First-principles data

## hydroxylated monoclinic HfO2(001), with 7.6 bridging OH per nm², C atom (in C11H24N3Zr; bonded to 3 H and N; one of 5 alike) of reacted ZrCp(NMe2)3 (turned into C11H24N3Zr (with H from the slab, on Hf and O)), coverage 0.95 per nm²
PBEsol ΔSCF on r2SCAN+rVV10 geometries results
remark: not checked against measurements; other products may be lower
core-level C 1s binding-energy shift (relative to C bonded to 3 H and N in gaseous ZrCp(NMe2)3): -0.09 eV

## (101) surface of α-cristobalite SiO2 with a single-silanol density of 4.9 nm⁻², C atom (bonded to 3 H and C; one of 6 alike) of intact adsorbed La(iPrCp)3, at a coverage of 0.61/nm²
HSE06 ΔSCF on r2SCAN+rVV10 geometries results
remark: not checked against measurements
core-level C 1s binding-energy shift (relative to C bonded to 3 H and C in gaseous La(iPrCp)3, a mean over 6 such atoms): -0.41 eV